When MnNiMg6O8 [#123] is calculated with r2SCAN+U, the specific heat cv at 298 K is 0.787 J/g·K.

We ran r2SCAN meta-GGA on beryllium metaphosphate [#14] and found that its specific heat cv at 298 K is 0.770 J/g·K.